First-principles data

compound & space group & functional & result \\
\hline
SnKRbSe3 & P-1, No. 2 & r2SCAN+rVV10 & average partial charge on rubidium by Bader partitioning 0.82 e; average partial charge on potassium by Bader partitioning 0.82 e; average partial charge on tin by Bader partitioning 1.25 e; average partial charge on selenium by Bader partitioning -0.96 e \\
Sn2Au2Sr & P21/m, No. 11 & r²SCAN & average partial charge on strontium by Bader partitioning 1.46 e; average partial charge on gold by Bader partitioning -1.03 e; average partial charge on tin by Bader partitioning 0.30 e \\
Mg6GaGe2 & Immm & r²SCAN & average partial charge on magnesium by Bader partitioning 1.51 e; average partial charge on gallium by Bader partitioning -3.10 e; average partial charge on germanium by Bader partitioning -2.99 e \\
RbOsOCl4 & C2/m & r2SCAN+rVV10 & average partial charge on rubidium by Bader partitioning 0.86 e; average partial charge on osmium by Bader partitioning 1.98 e; average partial charge on oxygen by Bader partitioning -0.91 e; average partial charge on chlorine by Bader partitioning -0.48 e \\
MoTl3Cl7 & Cm, No. 8 & r2SCAN+U+rVV10 & average partial charge on thallium by Bader partitioning 0.77 e; average partial charge on molybdenum by Bader partitioning 1.99 e; average partial charge on chlorine by Bader partitioning -0.61 e \\
Bi2CaSe4 & Cmcm, No. 63 & r2SCAN+rVV10 & average partial charge on calcium by Bader partitioning 1.53 e; average partial charge on bismuth by Bader partitioning 1.19 e; average partial charge on selenium by Bader partitioning -0.98 e \\
Al12Pt7La2 & P-6, No. 174 & r²SCAN & average partial charge on lanthanum by Bader partitioning 1.57 e; average partial charge on platinum by Bader partitioning -3.61 e; average partial charge on aluminum by Bader partitioning 1.85 e \\
TbDyCu2O2Se2 & P4mm & r²SCAN & average partial charge on terbium by Bader partitioning 2.10 e; average partial charge on dysprosium by Bader partitioning 2.11 e; average partial charge on copper by Bader partitioning 0.35 e; average partial charge on oxygen by Bader partitioning -1.39 e; average partial charge on selenium by Bader partitioning -1.07 e \\
CoYbFrSe3 & Cmcm, No. 63 & r2SCAN+rVV10 & average partial charge on francium by Bader partitioning 0.81 e; average partial charge on ytterbium by Bader partitioning 1.72 e; average partial charge on cobalt by Bader partitioning 0.72 e; average partial charge on selenium by Bader partitioning -1.08 e \\
Ta2CuO6 & Pmmm, No. 47 & r2SCAN+U & average partial charge on copper by Bader partitioning 1.24 e; average partial charge on tantalum by Bader partitioning 3.07 e; average partial charge on oxygen by Bader partitioning -1.23 e \\
BaMnO(BO3) & Pnma & r2SCAN+U & average partial charge on barium by Bader partitioning 1.62 e; average partial charge on manganese by Bader partitioning 1.83 e; average partial charge on boron by Bader partitioning 2.40 e; average partial charge on oxygen by Bader partitioning -1.46 e \\
Ac2SrK3O6 & C2/m, No. 12 & r²SCAN & average partial charge on potassium by Bader partitioning 0.81 e; average partial charge on strontium by Bader partitioning 1.56 e; average partial charge on actinium by Bader partitioning 2.17 e; average partial charge on oxygen by Bader partitioning -1.39 e \\